First-principles data

HSE06 at r2SCAN's lattice run on ZnSe, P_Se, -1 charge state, Td symmetry finished: mean P–Zn distance over 4 neighbors of the defect P atom in a 64-site cell with one k-point = 2.292 Å